First-principles data

* Co3IrRu(010) surface in Imm2, 7.1 Å slab: HISS magnetic moment per atom 1.81 Bohr magnetons per atom
* CoHf2N2 in Fmmm: MS1 (remark: doubtful: the run may have ended in a false, metastable or unconverged electronic or spin state) magnetic moment per atom 0.00 Bohr magnetons per atom
* CoFeNi3(110) surface in I4mm, 5.2 Å slab: r²SCAN+rVV10 magnetic moment per atom 1.47 Bohr magnetons per atom
* GaGeMn2(110) surface in I4mm, 7.7 Å slab: HSE03 magnetic moment per atom 1.92 Bohr magnetons per atom
* Co5CuGa4(110) surface in P4/mmm, 4.0 Å slab: PBEsol magnetic moment per atom 0.51 Bohr magnetons per atom
* Al8CuGd2Ge4Pt in C2/m: PBEsol magnetic moment per atom 0.88 Bohr magnetons per atom
* Fe2Ir(100) surface in C2/m, 8.3 Å slab: HISS magnetic moment per atom 2.53 Bohr magnetons per atom
* HfMg3MnN6Ti in C2: TASK magnetic moment per atom 0.25 Bohr magnetons per atom
* B8Fe5W3 in C2: OFR2 magnetic moment per atom 0.57 Bohr magnetons per atom
* HoIn3 in Pm-3m, (111) surface, 5.3 Å film: PBEsol magnetic moment per atom 0.87 Bohr magnetons per atom
* Co7Ga3 in C2/m: r2SCAN magnetic moment per atom 1.08 Bohr magnetons per atom
* AuCrTe2(11-20) surface in R-3m, 3.9 Å slab: HSE06 magnetic moment per atom 0.75 Bohr magnetons per atom